Relaxed structures from a DFT study of a free-standing (-111) film of 6 cation layers cut from monoclinic (P21/c) ZrO2; bare, doped with 1 Nb for Zr and 1 N for O per 44 Å² cell

They can include metastable forms, forms that only their symmetry keeps from distorting, and reference structures, such as a clean host or a free molecule. Many lattices were held, and may come from another functional. Learned potentials proposed many of the starting structures, and made any amorphous part.

A film (1 N, 1 Nb, 47 O and 23 Zr atoms), relaxed in r2SCAN+rVV10:
72
Lattice="6.7597 0 0 3.2553 6.5656 0 0 0 32.3" pbc="T T F"
O 8.567 4.433 6.986
O 5.579 3.567 7.422
O 0.304 0.212 7.527
O 3.408 2.401 7.902
Zr 3.575 4.526 7.873
O 4.04 0.017 8.139
Zr 5.42 1.614 8.143
Zr 2.09 0.903 8.423
Zr 7.194 4.516 8.412
O 7.385 2.353 8.937
O 5.188 5.476 9.133
O 2.383 4.632 9.482
O 5.166 1.906 10.115
O 2.376 1.176 10.502
O 6.936 4.305 10.722
Zr 7.143 2.11 11.051
O 0.187 0.056 11.188
Zr 5.412 5.679 11.282
Zr 8.89 5.054 11.475
O 4.096 4.136 11.607
Zr 3.879 2.107 11.749
O 7.381 6.471 12.058
O 1.906 3.012 12.259
O 5.827 2.238 12.626
O 5.192 6.12 13.31
O 9.131 5.307 13.689
O 3.649 1.881 13.892
Zr 7.143 6.229 14.209
O 6.941 4.19 14.351
Zr 2.141 3.295 14.48
Zr 5.631 2.625 14.645
O 7.591 1.728 14.761
Zr 3.885 6.253 14.89
O 4.126 4.04 15.231
O 5.4 0.608 15.42
O 5.841 6.369 15.798
O 1.935 3.694 16.482
O 5.88 2.893 16.864
O 3.65 6.031 17.052
Zr 3.891 3.818 17.388
O 3.689 1.779 17.529
Zr 5.647 0.877 17.647
Zr 2.379 0.207 17.797
O 7.591 5.876 17.918
Zr 7.393 3.84 18.071
O 0.873 1.619 18.398
O 5.404 4.76 18.592
O 2.584 3.977 18.969
O 5.45 1.239 19.668
O 2.623 0.47 20.014
O 7.159 3.592 20.217
Zr 7.411 1.38 20.536
O 3.696 5.928 20.747
Zr 5.65 5.002 20.801
Zr 2.368 4.356 20.999
O 4.353 3.435 21.057
Zr 4.125 1.373 21.252
O 7.603 5.744 21.593
N 2.155 2.31 21.853
O 6.091 1.586 22.194
O 5.421 5.366 22.825
O 2.56 4.561 23.197
O 3.874 1.101 23.411
Nb 2.391 2.554 23.715
Zr 7.361 5.524 23.879
Zr 5.861 1.869 24.135
O 7.305 3.43 24.167
O 1.207 1.107 24.342
Zr 4.22 5.491 24.405
O 4.165 3.247 24.636
O 9.015 6.502 24.853
O 5.969 5.539 25.314

A film (1 N, 1 Nb, 47 O and 23 Zr atoms), relaxed in r2SCAN+rVV10:
72
Lattice="6.7597 0 0 3.2553 6.5656 0 0 0 32.3" pbc="T T F"
O 8.524 4.397 6.989
O 5.536 3.531 7.424
O 0.261 0.174 7.53
O 3.366 2.362 7.901
Zr 3.532 4.488 7.875
Zr 5.378 1.577 8.145
O 7.253 6.546 8.144
Zr 2.047 0.866 8.425
Zr 7.15 4.479 8.414
O 7.342 2.316 8.938
O 5.147 5.439 9.135
O 2.342 4.589 9.485
O 5.124 1.875 10.117
O 2.335 1.143 10.504
O 6.894 4.268 10.724
Zr 7.103 2.073 11.053
O 0.147 0.018 11.18
Zr 5.372 5.646 11.283
Zr 8.849 5.018 11.477
O 4.059 4.102 11.619
Zr 3.838 2.072 11.751
O 7.34 6.437 12.056
O 1.866 2.978 12.261
O 5.789 2.19 12.63
O 5.15 6.109 13.309
O 9.091 5.283 13.687
O 3.608 1.851 13.895
Zr 7.104 6.201 14.21
O 6.897 4.16 14.325
Zr 2.099 3.268 14.478
Zr 5.588 2.601 14.645
O 7.555 1.705 14.784
Zr 3.844 6.227 14.889
O 4.083 4.017 15.223
O 5.361 0.582 15.421
O 5.807 6.319 15.804
O 1.886 3.719 16.472
O 5.839 2.883 16.856
O 3.609 6.019 17.052
Zr 3.848 3.807 17.384
O 3.645 1.76 17.477
Zr 5.61 0.866 17.64
Zr 2.337 0.203 17.793
O 7.56 5.876 17.968
Zr 7.351 3.831 18.065
O 0.828 1.619 18.385
O 5.365 4.753 18.576
O 2.545 3.902 18.965
O 5.4 1.313 19.654
O 2.58 0.509 20.016
O 7.121 3.613 20.225
Zr 7.363 1.405 20.531
O 3.615 5.941 20.571
Zr 5.601 5.033 20.783
Zr 2.328 4.403 20.983
O 4.289 3.47 21.105
Zr 4.091 1.416 21.234
O 7.558 5.779 21.575
O 2.106 2.343 21.788
O 6.081 1.605 22.165
N 5.268 5.543 22.805
O 2.543 4.629 23.14
O 3.861 1.184 23.368
Zr 7.326 5.564 23.82
Zr 2.414 2.656 23.861
Zr 5.83 1.911 24.133
O 7.215 3.517 24.157
Nb 4.277 5.612 24.322
O 1.089 1.126 24.418
O 4.204 3.37 24.707
O 8.942 6.517 24.802
O 5.859 5.619 25.311

A film (1 N, 1 Nb, 47 O and 23 Zr atoms), relaxed in r2SCAN+rVV10:
72
Lattice="6.7597 0 0 3.2553 6.5656 0 0 0 32.2" pbc="T T F"
O 8.54 4.409 6.997
O 5.554 3.539 7.432
O 0.28 0.182 7.535
O 3.384 2.365 7.889
Zr 3.55 4.494 7.879
Zr 5.397 1.583 8.151
O 7.277 6.553 8.172
Zr 2.067 0.875 8.43
Zr 7.168 4.485 8.424
O 7.362 2.323 8.944
O 5.163 5.447 9.141
O 2.366 4.584 9.493
O 5.142 1.892 10.121
O 2.353 1.153 10.508
O 6.914 4.279 10.729
Zr 7.123 2.084 11.058
O 0.163 0.029 11.181
Zr 5.391 5.654 11.287
Zr 8.87 5.03 11.482
O 4.078 4.113 11.63
Zr 3.856 2.083 11.754
O 7.359 6.448 12.059
O 1.884 2.989 12.265
O 5.808 2.201 12.633
O 5.168 6.119 13.311
O 9.109 5.292 13.691
O 3.627 1.863 13.897
Zr 7.122 6.213 14.212
O 6.917 4.172 14.338
Zr 2.12 3.279 14.481
Zr 5.608 2.609 14.647
O 7.572 1.716 14.781
Zr 3.862 6.24 14.892
O 4.105 4.028 15.228
O 5.379 0.594 15.421
O 5.821 6.337 15.8
O 1.913 3.703 16.478
O 5.86 2.887 16.863
O 3.628 6.027 17.056
Zr 3.87 3.812 17.383
O 3.663 1.77 17.5
Zr 5.625 0.872 17.654
Zr 2.356 0.205 17.793
O 7.572 5.871 17.929
Zr 7.371 3.835 18.064
O 0.856 1.619 18.404
O 5.376 4.752 18.59
O 2.572 3.953 18.97
O 5.408 1.277 19.661
O 2.625 0.443 19.994
O 7.133 3.626 20.204
Zr 7.404 1.394 20.544
O 3.668 5.936 20.725
Zr 5.62 5.008 20.779
Zr 2.342 4.338 20.992
O 4.346 3.462 21.111
Zr 4.075 1.396 21.24
O 7.561 5.728 21.678
N 2.139 2.318 21.787
O 6.06 1.591 22.19
O 5.391 5.517 22.816
O 2.571 4.643 23.198
O 3.87 1.097 23.421
Zr 2.376 2.579 23.783
Nb 7.347 5.552 23.829
O 7.182 3.579 24.006
Zr 5.803 1.906 24.11
Zr 4.168 5.535 24.349
O 1.026 1.13 24.491
O 4.271 3.356 24.677
O 8.855 6.442 24.812
O 6.106 5.661 25.203

A film (1 N, 1 Nb, 47 O and 23 Zr atoms), relaxed in r2SCAN+rVV10:
72
Lattice="6.7597 0 0 3.2553 6.5656 0 0 0 32.3" pbc="T T F"
O 8.537 4.463 7.004
O 5.55 3.596 7.44
O 0.275 0.24 7.542
O 3.379 2.428 7.914
Zr 3.545 4.555 7.888
O 4.011 0.047 8.159
Zr 5.392 1.642 8.16
Zr 2.06 0.932 8.438
Zr 7.164 4.546 8.43
O 7.357 2.382 8.954
O 5.159 5.506 9.149
O 2.355 4.66 9.498
O 5.139 1.933 10.132
O 2.349 1.206 10.519
O 6.91 4.334 10.738
Zr 7.117 2.139 11.067
O 0.161 0.085 11.208
Zr 5.386 5.71 11.297
Zr 8.865 5.081 11.493
O 4.07 4.164 11.618
Zr 3.851 2.139 11.766
O 7.356 6.5 12.076
O 1.878 3.043 12.278
O 5.801 2.274 12.641
O 5.167 6.141 13.327
O 9.109 5.332 13.708
O 3.623 1.915 13.907
Zr 7.118 6.26 14.225
O 6.92 4.223 14.386
Zr 2.117 3.326 14.507
Zr 5.605 2.655 14.66
O 7.565 1.76 14.771
Zr 3.861 6.286 14.909
O 4.104 4.07 15.259
O 5.375 0.642 15.429
O 5.815 6.419 15.81
O 1.924 3.711 16.52
O 5.857 2.918 16.876
O 3.627 6.058 17.067
Zr 3.875 3.845 17.41
O 3.664 1.818 17.573
Zr 5.63 0.903 17.666
Zr 2.357 0.236 17.815
O 7.568 5.902 17.907
Zr 7.358 3.87 18.087
O 0.867 1.653 18.411
O 5.383 4.783 18.587
O 2.561 4.058 19.043
O 5.433 1.289 19.655
O 2.591 0.448 20.036
O 7.15 3.627 20.204
Zr 7.389 1.393 20.563
Zr 5.627 5.022 20.815
O 3.63 5.907 20.769
O 4.298 3.484 21.008
Nb 2.322 4.326 21.009
Zr 4.097 1.425 21.233
O 7.666 5.706 21.514
N 2.149 2.441 21.711
O 6.07 1.693 22.15
O 5.455 5.397 22.801
O 2.626 4.639 23.081
O 3.902 1.121 23.331
Zr 2.43 2.615 23.792
Zr 7.36 5.556 23.891
Zr 5.871 1.902 24.127
O 7.28 3.5 24.209
O 1.112 1.086 24.255
Zr 4.215 5.552 24.389
O 4.249 3.309 24.69
O 8.978 6.505 24.866
O 5.972 5.673 25.296

A film (1 N, 1 Nb, 47 O and 23 Zr atoms), relaxed in r2SCAN+rVV10:
72
Lattice="6.7597 0 0 3.2553 6.5656 0 0 0 32.3" pbc="T T F"
O 8.56 4.443 6.999
O 5.572 3.579 7.436
O 0.297 0.224 7.54
O 3.401 2.414 7.92
Zr 3.568 4.539 7.886
O 4.031 0.029 8.147
Zr 5.413 1.626 8.158
Zr 2.083 0.914 8.437
Zr 7.187 4.529 8.425
O 7.378 2.365 8.952
O 5.181 5.488 9.146
O 2.374 4.65 9.494
O 5.16 1.911 10.131
O 2.37 1.185 10.517
O 6.93 4.316 10.735
Zr 7.137 2.12 11.065
O 0.182 0.067 11.208
Zr 5.407 5.69 11.296
Zr 8.885 5.063 11.49
O 4.089 4.144 11.613
Zr 3.873 2.118 11.765
O 7.376 6.48 12.075
O 1.899 3.022 12.273
O 5.82 2.255 12.641
O 5.187 6.119 13.325
O 9.129 5.31 13.705
O 3.644 1.893 13.907
Zr 7.138 6.235 14.224
O 6.937 4.198 14.381
Zr 2.136 3.302 14.498
Zr 5.627 2.628 14.663
O 7.584 1.733 14.761
Zr 3.88 6.262 14.905
O 4.123 4.047 15.262
O 5.393 0.614 15.432
O 5.836 6.389 15.809
O 1.927 3.673 16.504
O 5.892 2.875 16.886
O 3.65 6.062 17.07
Zr 3.88 3.819 17.41
O 3.686 1.788 17.575
Zr 5.645 0.88 17.681
Zr 2.372 0.207 17.814
O 7.578 5.884 17.925
Zr 7.382 3.849 18.093
O 0.891 1.625 18.504
O 5.393 4.76 18.593
O 2.569 4.035 18.974
O 5.487 1.281 19.677
O 2.603 0.438 19.996
O 7.119 3.56 20.218
Nb 0.687 1.376 20.581
Zr 5.639 4.997 20.823
O 3.686 6.027 20.75
Zr 2.317 4.328 21.019
O 4.309 3.454 21.067
Zr 4.103 1.38 21.222
O 7.583 5.74 21.538
N 2.065 2.251 21.713
O 6.138 1.599 22.108
O 5.402 5.38 22.812
O 2.579 4.575 23.146
O 3.927 1.118 23.321
Zr 2.409 2.553 23.812
Zr 7.34 5.522 23.88
Zr 5.863 1.861 24.12
O 7.235 3.454 24.146
O 1.103 1.059 24.352
Zr 4.197 5.497 24.415
O 4.233 3.259 24.715
O 8.954 6.477 24.861
O 5.968 5.614 25.301

A film (1 N, 1 Nb, 47 O and 23 Zr atoms), relaxed in r2SCAN+rVV10:
72
Lattice="6.7597 0 0 3.2553 6.5656 0 0 0 32.3" pbc="T T F"
O 8.566 4.431 7.002
O 5.579 3.563 7.437
O 0.304 0.208 7.541
O 3.408 2.394 7.909
Zr 3.575 4.52 7.886
O 4.042 0.013 8.165
Zr 5.421 1.609 8.157
Zr 2.09 0.899 8.438
Zr 7.193 4.512 8.429
O 7.385 2.349 8.952
O 5.186 5.472 9.147
O 2.385 4.623 9.497
O 5.166 1.906 10.13
O 2.377 1.173 10.517
O 6.937 4.302 10.736
Zr 7.144 2.107 11.066
O 0.188 0.053 11.202
Zr 5.414 5.677 11.296
Zr 8.892 5.051 11.49
O 4.098 4.134 11.622
Zr 3.88 2.106 11.763
O 7.383 6.469 12.072
O 1.907 3.011 12.273
O 5.829 2.237 12.641
O 5.195 6.117 13.324
O 9.133 5.306 13.704
O 3.653 1.88 13.907
Zr 7.145 6.228 14.223
O 6.945 4.19 14.372
Zr 2.145 3.293 14.495
Zr 5.635 2.622 14.662
O 7.593 1.726 14.769
Zr 3.885 6.253 14.906
O 4.133 4.041 15.246
O 5.402 0.608 15.44
O 5.842 6.374 15.81
O 1.941 3.679 16.496
O 5.891 2.884 16.885
O 3.654 6.035 17.065
Zr 3.902 3.82 17.401
O 3.691 1.778 17.534
Zr 5.641 0.873 17.676
Zr 2.385 0.205 17.805
O 7.597 5.87 17.907
Zr 7.405 3.837 18.085
O 0.863 1.603 18.446
O 5.421 4.765 18.6
O 2.598 3.991 18.969
O 5.382 1.243 19.709
O 2.724 0.478 20.015
O 7.178 3.601 20.233
Zr 7.437 1.387 20.574
O 3.762 5.921 20.728
Zr 5.713 5.026 20.813
O 4.405 3.369 21.021
Zr 2.392 4.352 21.007
Nb 4.104 1.434 21.256
O 7.641 5.802 21.543
N 2.261 2.278 21.731
O 6.051 1.618 22.137
O 5.458 5.292 22.816
O 2.611 4.583 23.156
O 3.937 1.091 23.286
Zr 2.446 2.555 23.808
Zr 7.38 5.5 23.88
Zr 5.88 1.853 24.133
O 7.286 3.438 24.196
O 1.122 1.022 24.251
Zr 4.232 5.497 24.405
O 4.266 3.23 24.714
O 8.969 6.482 24.879
O 5.994 5.628 25.298

A film (1 N, 1 Nb, 47 O and 23 Zr atoms), relaxed in r2SCAN+rVV10:
72
Lattice="6.7597 0 0 3.2553 6.5656 0 0 0 32.3" pbc="T T F"
O 8.578 4.438 7.016
O 5.592 3.571 7.451
O 0.318 0.215 7.554
O 3.421 2.402 7.921
Zr 3.587 4.528 7.9
O 4.054 0.02 8.175
Zr 5.435 1.616 8.17
Zr 2.104 0.907 8.45
Zr 7.205 4.52 8.443
O 7.399 2.357 8.966
O 5.199 5.479 9.16
O 2.398 4.633 9.511
O 5.178 1.912 10.141
O 2.392 1.178 10.53
O 6.951 4.314 10.749
Zr 7.158 2.115 11.079
O 0.201 0.061 11.219
Zr 5.428 5.686 11.306
Zr 8.906 5.056 11.505
O 4.111 4.142 11.629
Zr 3.893 2.118 11.774
O 7.397 6.478 12.096
O 1.918 3.017 12.283
O 5.841 2.248 12.648
O 5.202 6.107 13.34
O 9.159 5.294 13.72
O 3.666 1.913 13.922
Zr 7.151 6.233 14.236
O 6.952 4.203 14.393
Zr 2.153 3.3 14.531
Zr 5.639 2.632 14.672
O 7.594 1.737 14.779
Zr 3.892 6.263 14.918
O 5.405 0.61 15.432
O 4.157 4.049 15.351
O 5.849 6.437 15.814
O 1.968 3.747 16.504
O 5.896 2.855 16.841
O 3.632 6.014 17.059
Nb 3.946 3.818 17.453
O 3.712 1.873 17.577
Zr 5.658 0.874 17.66
Zr 2.352 0.172 17.822
O 7.586 5.901 17.941
Zr 7.372 3.843 18.063
O 0.873 1.623 18.389
N 5.334 4.694 18.537
O 2.645 3.974 18.92
O 5.468 1.261 19.67
O 2.622 0.498 20.021
O 7.211 3.606 20.206
Zr 7.415 1.397 20.539
O 3.684 5.936 20.677
Zr 5.655 5.004 20.769
Zr 2.386 4.395 21.006
O 4.341 3.445 21.103
Zr 4.144 1.389 21.237
O 7.61 5.765 21.551
O 2.156 2.326 21.781
O 6.128 1.604 22.169
O 5.399 5.452 22.784
O 2.597 4.594 23.132
O 3.906 1.153 23.345
Zr 2.438 2.602 23.859
Zr 7.347 5.555 23.854
Zr 5.87 1.893 24.14
O 7.25 3.49 24.132
O 1.123 1.111 24.392
Zr 4.215 5.547 24.395
O 4.223 3.298 24.75
O 8.968 6.499 24.844
O 5.98 5.636 25.284

A film (1 N, 1 Nb, 47 O and 23 Zr atoms), relaxed in r2SCAN+rVV10:
72
Lattice="6.7597 0 0 3.2553 6.5656 0 0 0 32.3" pbc="T T F"
O 8.503 4.416 7.016
O 5.517 3.551 7.448
O 0.242 0.197 7.55
O 3.347 2.386 7.931
Zr 3.511 4.509 7.899
O 3.977 0.002 8.163
Zr 5.36 1.597 8.166
Zr 2.028 0.886 8.448
Zr 7.128 4.502 8.441
O 7.325 2.338 8.963
O 5.125 5.461 9.158
O 2.32 4.624 9.509
O 5.109 1.884 10.14
O 2.315 1.16 10.529
O 6.875 4.288 10.748
Zr 7.085 2.094 11.074
O 0.131 0.041 11.225
Zr 5.352 5.664 11.316
Zr 8.832 5.039 11.502
O 4.035 4.117 11.626
Zr 3.819 2.091 11.769
O 7.325 6.455 12.08
O 1.846 3 12.284
O 5.766 2.228 12.647
O 5.142 6.076 13.344
O 9.067 5.293 13.728
O 3.592 1.861 13.909
Zr 7.075 6.204 14.229
O 6.888 4.165 14.394
Zr 2.087 3.271 14.501
Zr 5.576 2.602 14.66
O 7.536 1.704 14.758
Zr 3.809 6.237 14.949
O 4.091 4.015 15.264
O 5.322 0.608 15.471
O 5.793 6.334 15.825
O 1.89 3.68 16.499
O 5.867 2.795 16.901
N 3.527 6.094 17.134
Zr 3.865 3.813 17.404
O 3.67 1.762 17.496
Nb 5.673 0.814 17.63
Zr 2.332 0.228 17.794
O 7.616 5.923 17.929
Zr 7.37 3.831 18.075
O 0.849 1.672 18.423
O 5.422 4.754 18.57
O 2.548 3.927 18.983
O 5.442 1.201 19.584
O 2.592 0.476 20.018
O 7.126 3.587 20.241
Zr 7.393 1.382 20.523
O 3.665 5.92 20.693
Zr 5.628 5.001 20.795
Zr 2.343 4.376 20.993
O 4.318 3.422 21.053
Zr 4.119 1.377 21.204
O 7.585 5.757 21.549
O 2.133 2.311 21.768
O 6.084 1.59 22.133
O 5.384 5.391 22.795
O 2.572 4.57 23.145
O 3.877 1.13 23.318
Zr 2.416 2.578 23.846
Zr 7.326 5.53 23.856
Zr 5.84 1.869 24.113
O 7.226 3.462 24.136
O 1.093 1.075 24.341
Zr 4.187 5.521 24.398
O 4.203 3.263 24.743
O 8.938 6.488 24.843
O 5.953 5.623 25.284

A film (1 N, 1 Nb, 47 O and 23 Zr atoms), relaxed in r2SCAN+rVV10:
72
Lattice="6.7597 0 0 3.2553 6.5656 0 0 0 32.3" pbc="T T F"
O 8.583 4.474 7.009
O 5.596 3.609 7.447
O 0.321 0.257 7.55
O 3.425 2.446 7.93
Zr 3.591 4.569 7.895
O 4.054 0.061 8.158
Zr 5.437 1.655 8.17
Zr 2.107 0.946 8.445
Zr 7.21 4.56 8.435
O 7.404 2.397 8.964
O 5.204 5.52 9.154
O 2.398 4.686 9.503
O 5.186 1.94 10.142
O 2.395 1.216 10.526
O 6.956 4.348 10.743
Zr 7.164 2.152 11.075
O 0.209 0.1 11.229
Zr 5.435 5.721 11.301
Zr 8.912 5.091 11.501
O 4.113 4.176 11.612
Zr 3.892 2.152 11.776
O 7.407 6.513 12.082
O 1.923 3.055 12.285
O 5.843 2.302 12.65
O 5.222 6.131 13.33
O 9.156 5.338 13.722
O 3.669 1.921 13.913
Zr 7.172 6.272 14.228
O 6.969 4.232 14.4
Zr 2.155 3.329 14.534
O 7.608 1.758 14.747
Zr 5.661 2.664 14.66
Zr 3.914 6.29 14.905
O 4.149 4.064 15.267
O 5.432 0.661 15.437
O 5.866 6.437 15.801
O 1.939 3.657 16.544
O 5.971 2.958 16.936
O 3.68 6.056 17.052
Zr 3.922 3.838 17.398
O 3.767 1.786 17.529
Zr 5.713 0.911 17.658
Zr 2.407 0.251 17.8
O 7.637 5.826 17.884
Nb 7.407 3.903 18.169
O 0.924 1.667 18.348
O 5.452 4.818 18.547
O 2.597 4.034 18.918
O 5.485 1.224 19.648
O 2.659 0.521 19.998
N 7.198 3.641 20.091
Zr 7.442 1.445 20.522
O 3.71 5.958 20.641
Zr 5.674 5.033 20.793
O 4.346 3.457 21.016
Zr 2.375 4.416 20.992
Zr 4.169 1.415 21.235
O 7.626 5.794 21.582
O 2.181 2.342 21.783
O 6.145 1.65 22.153
O 5.425 5.415 22.798
O 2.62 4.605 23.138
O 3.933 1.174 23.343
Zr 2.464 2.621 23.861
Zr 7.377 5.569 23.866
Zr 5.898 1.909 24.135
O 7.282 3.505 24.171
O 1.143 1.115 24.351
Zr 4.237 5.556 24.404
O 4.249 3.311 24.758
O 8.993 6.52 24.851
O 6.001 5.669 25.291
